Crystal, Symmetry, Theory, Remark, Formation energy [eV/atom]
SrSiP, P4/nmm, vdW-DF-cx, doubtful: it includes the strain energy of another functional's geometry, -0.7